Task: estimate the r²SCAN on HSE06 geometries result for C on O's site next to Nb on Hf's site in monoclinic HfO2 (space group P21/c) (charge -2, spin 1/2, on the O site with 4 Hf at a mean 2.20 Å, about C1 symmetry, nucleus: Nb with 1 C at 1.99 Å and 6 O at 2.10 to 2.36 Å, part of the defect and with the most spin).
Answer: net spin on the atom (in its Voronoi cell) 0.711 electrons

Q: What does DD-PBE0 on HSE06 geometries give for a Cu substitutional (CuGe) in germanium (Ge) (at the measured lattice, charge -2, spin 1/2, about Cs symmetry, nucleus: Ge with 4 Ge at 2.45 to 2.46 Å, 4.1 Å from the atom with the most spin, mean of 2 alike) (remark: probably depends on the cell's size; sensitive to the k-mesh)?
A: The net spin on the atom (in its Voronoi cell) is 0.028 electrons.

Task: estimate the r²SCAN on HSE06 geometries result for Si-site Au (AuSi) in 3C-silicon carbide (space group F4̄3m) (3C polytype, charge -2, spin 1/2, about Cs symmetry, nucleus: C with 4 Si at 1.87 to 1.91 Å, 2.92 Å from the atom with the most spin, mean of 2 alike).
Answer: net spin on the atom (in its Voronoi cell) 0.030 electrons

Q: What does DD-PBE0 on HSE06 geometries give for P-site O adjacent to P-site S (OP–SP) in gallium(III) phosphide (GaP) (charge +1, spin 1/2, about Cs symmetry, nucleus: P with 4 Ga at 2.36 Å, 5.98 Å from the atom with the most spin, mean of 2 alike) (remark: this charge is never the stable one)?
A: The net spin on the atom (in its Voronoi cell) is 0.018 electrons.

Task: estimate the PBEsol on HSE06 geometries result for La-site Hf adjacent to a vacancy on the O sublattice (HfLa–VO) in hexagonal lanthanum(III) oxide (charge 0, spin 1/2, on the O site with 4 La at a mean 2.39 Å, about Cs symmetry, nucleus: La with 7 O at 2.36 to 2.69 Å, 3.9 Å from the atom with the most spin, mean of 2 alike) (remark: this charge is never the stable one).
Answer: net spin on the atom (in its Voronoi cell) 0.008 electrons

Q: What does r²SCAN on HSE06 geometries give for Hf-site W adjacent to a vacancy on the O sublattice (WHf–VO) in ordered Hf₀.₅Zr₀.₅O₂ (space group Pc) (polar orthorhombic phase, Hf and Zr in alternate (001) planes, charge -1, spin 1/2, on the O site with 1 Hf and 2 Zr at a mean 2.11 Å, about C1 symmetry, nucleus: Zr with 6 O at 2.02 to 2.27 Å, 3.1 Å from the atom with the most spin) (remark: this charge is never the stable one; the ground state is unsure)?
A: The net spin on the atom (in its Voronoi cell) is -0.001 electrons.

Q: What does r²SCAN on HSE06 geometries give for Os on Sn's site in rutile SnO2 (space group P42/mnm) (charge +3, spin 1/2, about D2h symmetry, nucleus: Os with 6 O at 1.85 to 1.89 Å, part of the defect and with the most spin)?
A: The net spin on the atom (in its Voronoi cell) is 0.626 electrons.

Task: estimate the PBEsol on HSE06 geometries result for Ga on Si's site next to Pt on Si's site in diamond cubic Si (space group Fd-3m) (charge 0, spin 1/2, about Cs symmetry, nucleus: Si with 4 Si at 2.35 to 2.36 Å, 3.95 Å from the atom with the most spin, mean of 2 alike).
Answer: net spin on the atom (in its Voronoi cell) 0.034 electrons

Q: What does HSE give for Ga-site B adjacent to N-site P (BGa–PN) in gallium(III) nitride (GaN) (charge +1, spin 1/2, about Cs symmetry, nucleus: P with 1 B at 2.15 Å and 3 Ga at 2.25 to 2.26 Å, part of the defect and with the most spin) (remark: this charge is never the stable one)?
A: The net spin on the atom (in its Voronoi cell) is 0.355 electrons, the net s spin on the atom (in its PAW sphere) is 0.013 electrons, the net p spin on the atom (in its PAW sphere) is 0.237 electrons and the net d spin on the atom (in its PAW sphere) is 0.001 electrons.

Task: estimate the HSE result for Zr-site Ga adjacent to a F interstitial defect (Ga_Zr–Fᵢ) in m-zirconium oxide (charge -1, spin 1/2, about C1 symmetry, nucleus: F with 3 Zr at 2.15 to 2.68 Å and 3 O at 2.38 to 2.45 Å, part of the defect, 2.38 Å from the atom with the most spin) (remark: this charge is never the stable one).
Answer: net spin on the atom (in its Voronoi cell) 0.000 electrons and net p spin on the atom (in its PAW sphere) 0.001 electrons

Task: estimate the PBEsol on HSE06 geometries result for As-site Si adjacent to As-site Si (SiAs–SiAs) in gallium(III) arsenide (GaAs) (charge -1, spin 1/2, about C2v symmetry, nucleus: Ga with 1 Si at 2.38 Å and 3 As at 2.46 to 2.48 Å, 2.38 Å from the atom with the most spin, mean of 4 alike) (remark: probably depends on the cell's size).
Answer: net spin on the atom (in its Voronoi cell) 0.002 electrons

Task: estimate the PBEsol on HSE06 geometries result for Ge-site B adjacent to a F interstitial defect (B_Ge–Fᵢ) in zinc-blende Si₀.₅Ge₀.₅ (space group F4̄3m) (an ordered alloy, charge -1, spin 1/2, about Cs symmetry, nucleus: Si with 4 Ge at 2.35 to 2.40 Å, 2.35 Å from the atom with the most spin) (remark: this charge is never the stable one; probably depends on the cell's size).
Answer: net spin on the atom (in its Voronoi cell) 0.035 electrons

Task: estimate the DD-PBE0 on HSE06 geometries result for Hf-site Ti adjacent to a vacancy on the Si sublattice (TiHf–VSi) in hafnium orthosilicate (HfSiO₄) (space group I4₁/amd) (charge -3, spin 1/2, about Cs symmetry, nucleus: Hf with 8 O at 2.05 to 2.27 Å, 2.05 Å from the atom with the most spin).
Answer: net spin on the atom (in its Voronoi cell) -0.005 electrons

Q: What does r²SCAN on HSE06 geometries give for O-site F adjacent to a vacancy on the O sublattice (FO–VO) in zirconium orthosilicate (ZrSiO₄) (space group I4₁/amd) (charge 0, spin 1/2, about Cs symmetry, nucleus: O with 1 Si at 1.63 Å and 2 Zr at 2.14 to 2.26 Å, 3.05 Å from the atom with the most spin, mean of 2 alike) (remark: this charge is never the stable one)?
A: The net spin on the atom (in its Voronoi cell) is 0.048 electrons.